{"formula": "Al1 Li1 Mg2 Te4", "sg": "I-42m", "xc": "SevenNet-0 (machine-learned potential)", "remark": "without LO-TO splitting", "highest-frequency Γ mode without LO–TO splitting [1/cm]": 292}